Computed values

We ran DFT (PBEsol) on Pd₃Se₄ (palladium selenide) in C2/m (-1.5% uniaxial strain parallel to [100]) and found that its DOS within ~0.2 eV of E_F is 0.448 states/eV per atom, its energy difference ΔE with respect to the unstrained lattice is 0.944 meV atom⁻¹ and its σ (uniaxial, tension positive) is -1.020 GPa.
When Ti3Pd5 in P4/mmm (+2.4% uniaxial strain along [100], other dimensions held) is calculated with HSE06 hybrid DFT, the DOS within ~0.2 eV of E_F is 0.469 states/eV per atom, the energy difference ΔE with respect to the unstrained lattice is 5.770 meV atom⁻¹ and the σ (uniaxial, tension positive) is 4.957 GPa.
We ran LAK on Ni2GeSi in P21/m (-2% biaxial strain in the (001) plane) and found that its DOS within ~0.2 eV of E_F is 0.297 states/eV per atom.
We ran DFT (PBEsol) on Ni4Ru3Al in Pmmm (-1.5% biaxial strain in the (001) plane) and found that its DOS within ~0.2 eV of E_F is 1.126 states/eV per atom, its energy difference ΔE with respect to the unstrained lattice is 5.829 meV atom⁻¹ and its avg. in-plane stress (+ = tension) is -5.334 GPa.
We ran r²SCAN+SOC on Y₂Hf₃N₄ (yttrium hafnium nitride) in P3̄m1 (lattice fixed to that of Sc₂Hf₃N₄) (remark: doubtful) and found that its DOS within ~0.2 eV of E_F is 0.290 states/eV per atom.
We ran r²SCAN+rVV10 on the Y-Ir-Zn compound Y₃IrZn₂ in P4/mmm and found that its DOS within ~0.2 eV of E_F is 0.619 states/eV per atom.
When inverse Heusler CoFe₂Ge (ε_biax = +1% in the (110) plane) is calculated with MS-B86bl, the DOS within ~0.2 eV of E_F is 0.435 states/eV per atom, the avg. Fermi velocity v_F is 3.997 10⁵ m/s, the spin polarization ratio near the Fermi energy is 34.62 % and the maximum spin magnetic moment on a single atom is 2.708 Bohr magnetons.
When the Zr-Ta-Ti-Sn compound ZrTa₂Ti₃Sn₃ in Amm2 (lattice fixed to that of Hf₂ZrTi₃Sn₃) is calculated with r²SCAN+SOC, the DOS within ~0.2 eV of E_F is 0.647 states/eV per atom.
When ScAgSi (scandium silver silicide) in P6̄2m is calculated with r2SCAN meta-GGA, the DOS within ~0.2 eV of E_F is 0.173 states/eV per atom.
We ran DFT (PBEsol) on the Ir-Pt-Al compound Ir₂PtAl₃ in Cmmm (remark: doubtful: the average over energy may be far from the value at the Fermi level itself, and can even change the other way) and found that its DOS within ~0.2 eV of E_F is 0.193 states/eV per atom.
When InB₂N₂Sb in P3m1 is calculated with DFT-LDA, the DOS within ~0.2 eV of E_F is 0.158 states/eV per atom.
We ran r²SCAN+rVV10 on HfZrTaS6 in P3m1 (at 0.5 GPa) and found that its DOS within ~0.2 eV of E_F is 0.288 states/eV per atom.
We ran DFT (PBEsol) on SnZn3Se4 in I4/mmm and found that its DOS within ~0.2 eV of E_F is 0.227 states/eV per atom.
We ran DFT (PBEsol) on the Nb-W-Co compound Nb₅W₄Co in P4/mmm (ε_biax = -1.5% in the (100) plane) (remark: not the ground state; doubtful) and found that its DOS within ~0.2 eV of E_F is 0.781 states/eV per atom, its energy difference ΔE with respect to the unstrained lattice is 9.298 meV atom⁻¹ and its avg. in-plane stress (+ = tension) is -6.010 GPa.
When Ta3Ru3Pd2 in Pmmm (-1.5% biaxial strain in the (100) plane) is calculated with DFT (PBEsol), the DOS within ~0.2 eV of E_F is 0.719 states/eV per atom, the energy difference ΔE with respect to the unstrained lattice is 8.771 meV atom⁻¹ and the avg. in-plane stress (+ = tension) is -6.189 GPa.
When NiRu6Al in P4/mmm is calculated with r²SCAN+rVV10, the DOS within ~0.2 eV of E_F is 1.186 states/eV per atom.
We ran BEEF-vdW on the Ca-Ni-Ga compound Ca₂Ni₃Ga in R3̄m and found that its DOS within ~0.2 eV of E_F is 0.541 states/eV per atom.
When the Sc-Ti-Ni compound ScTiNi in P6̄2m is calculated with r2SCAN meta-GGA, the DOS within ~0.2 eV of E_F is 0.624 states/eV per atom.
When PtCuGaMg in F-43m is calculated with mBEEF, the DOS within ~0.2 eV of E_F is 0.285 states/eV per atom and the avg. Fermi velocity v_F is 11.11 10⁵ m/s.
We ran DFT (PBEsol) on V₄ZnAlC₂ (vanadium zinc aluminum carbide) in P6̄m2 (+1% uniaxial strain parallel to [11̄00]) and found that its DOS within ~0.2 eV of E_F is 0.556 states/eV per atom, its energy difference ΔE with respect to the unstrained lattice is 1.087 meV atom⁻¹ and its σ (uniaxial, tension positive) is 3.075 GPa.
When the La-Zn-Ag compound La₄ZnAg₅ in Amm2 is calculated with r2SCAN meta-GGA, the DOS within ~0.2 eV of E_F is 0.759 states/eV per atom, the G_Hill is 15.71 GPa, the polycrystalline Young's modulus (Hill) is 42.77 GPa, the Hill-averaged Poisson ratio is 0.361, the speed of sound (longitudinal, polycrystalline) is 3.120 km s⁻¹ and the v_t (polycrystal) is 1.455 km s⁻¹.
We ran TPSS on the Zr-In-Ga compound Zr₃In₂Ga in P4/mmm and found that its DOS within ~0.2 eV of E_F is 0.719 states/eV per atom.
When the V-Cr-Mn compound V₆CrMn in Cmmm is calculated with r2SCAN meta-GGA, the DOS within ~0.2 eV of E_F is 1.088 states/eV per atom.
When TiCo2RuSi5 in P3m1 is calculated with DFT (PBEsol), the DOS within ~0.2 eV of E_F is 0.491 states/eV per atom.